Calculated properties

| Formula | Symmetry | Case | Theory | Remark | Highest phonon wavenumber at q = 0 (without LO–TO splitting) [cm⁻¹] |
|---|---|---|---|---|---|
| Cs2CaSnO4 | P2/m | - | SevenNet-l3i5 (machine-learned potential) | without LO-TO splitting | 485 |
| CsTaF3 | P63/mmc | - | PET-MAD-S 1.6 (machine-learned potential) | without LO-TO splitting | 413 |
| NaSrLaBr₆ | P3, No. 143 | - | PET-MAD-S 1.6 (machine-learned potential) | without LO-TO splitting | 153 |
| Ge3Si | P21/m | +2% biaxial strain in the (001) plane | GFN1-xTB (tight binding) | without LO-TO splitting | 396 |
| Ru5Ir | Amm2 | - | PET-OMat-S (machine-learned potential) | without LO-TO splitting | 246 |
| VNi₂Al | P4/mmm, No. 123 | - | DFT-HSE06 | without LO-TO splitting | 336 |
| SrPbSCl₂ | P2/m, No. 10 | - | rVV10 | without LO-TO splitting | 223 |
| Lu5IrIn4 | P4/mmm | - | PET-OMat-S (machine-learned potential) | without LO-TO splitting | 136 |